With r2SCAN meta-GGA, we obtain for W substituting for Si at the coincidence interface of tetragonal WSi$_{2}$(110) with Ti-terminated TiN(111) (interface supercell with 4:9 surface cells, twist 0.2°, TiN strain components 1.2% and 0.4%, 1 antisite atom per 0.71 nm²) (remark: not checked against measurements; an idealized interface, with no sites tried inside the TiN; the conductor would break within itself first) a free-surface segregation energy from a substitutional site in bulk WSi2 (negative if bound) (antisite atom on the TiN fracture surface) of 0.08 eV.